Task: estimate the ωB97M-V without VV10//ωB97X-D3(BJ) result for gaseous Co(SiH3)(CO) (name: carbonyl(silyl)cobalt) (remark: not checked against measurements).
Answer: mean static electronic polarizability 11.9 Å³

Task: estimate the ωB97M-V without VV10//ωB97X-D3(BJ) result for gaseous Si(OMe)3(OAc) (name: (acetato)trimethoxysilane) (remark: not checked against measurements).
Answer: mean static electronic polarizability 15.0 Å³

Task: estimate the ωB97M-V without VV10//ωB97X-D3(BJ) result for gaseous TaPhF4 (name: tetrafluoro(phenyl)tantalum) (remark: not checked against measurements).
Answer: mean static electronic polarizability 16.7 Å³

Q: What does ωB97M-V without VV10//ωB97X-D3(BJ) give for gaseous InHEt2 (name: diethylhydridoindium) (remark: not checked against measurements)?
A: The mean static electronic polarizability is 13.5 Å³.

Q: What does ωB97M-V without VV10//ωB97X-D3(BJ) give for gaseous ZnEt(SMe) (name: ethyl(methanethiolato)zinc) (remark: not checked against measurements)?
A: The mean static electronic polarizability is 13.1 Å³.

Q: What does ωB97M-V without VV10//ωB97X-D3(BJ) give for gaseous Ta(SH)2 (name: bis(sulfanyl)tantalum) (remark: not checked against measurements; a ground state's spin is unsure)?
A: The mean static electronic polarizability is 14.9 Å³.

Task: estimate the ωB97M-V without VV10//ωB97X-D3(BJ) result for gaseous AsCl2(OtBu) (name: (tert-butoxy)dichloroarsine) (remark: not checked against measurements).
Answer: mean static electronic polarizability 16.8 Å³

Q: What does ωB97M-V without VV10//ωB97X-D3(BJ) give for gaseous GeH2Et2 (name: diethylgermane) (remark: not checked against measurements)?
A: The mean static electronic polarizability is 12.4 Å³.

Task: estimate the ωB97M-V without VV10//ωB97X-D3(BJ) result for gaseous MgF2 (name: magnesium difluoride) (remark: not checked against measurements).
Answer: mean static electronic polarizability 2.64 Å³

Q: What does ωB97M-V without VV10//ωB97X-D3(BJ) give for gaseous SnH3Br (name: bromotrihydridotin) (remark: not checked against measurements)?
A: The mean static electronic polarizability is 9.37 Å³.

Q: What does ωB97M-V without VV10//ωB97X-D3(BJ) give for gaseous Fe(NO)2 (name: dinitrosyliron) (remark: not checked against measurements; spin-contaminated)?
A: The mean static electronic polarizability is 9.23 Å³.

Task: estimate the ωB97M-V without VV10//ωB97X-D3(BJ) result for gaseous RuI (name: ruthenium monoiodide) (remark: not checked against measurements).
Answer: mean static electronic polarizability 15.7 Å³

Task: estimate the ωB97M-V without VV10//ωB97X-D3(BJ) result for gaseous SeH(CF3) (name: hydrido(trifluoromethyl)selenium) (remark: not checked against measurements).
Answer: mean static electronic polarizability 6.62 Å³

Task: estimate the ωB97M-V without VV10//ωB97X-D3(BJ) result for gaseous ReO(OMe) (name: methoxooxorhenium) (remark: not checked against measurements).
Answer: mean static electronic polarizability 10.2 Å³

Q: What does ωB97M-V without VV10//ωB97X-D3(BJ) give for gaseous AlH(NMe2) (name: (dimethylamido)hydridoaluminium) (remark: not checked against measurements)?
A: The mean static electronic polarizability is 11.1 Å³.

Task: estimate the ωB97M-V without VV10//ωB97X-D3(BJ) result for gaseous Mo(cod)(CO) (name: carbonyl(1,5-cyclooctadiene)molybdenum) (remark: not checked against measurements).
Answer: mean static electronic polarizability 22.4 Å³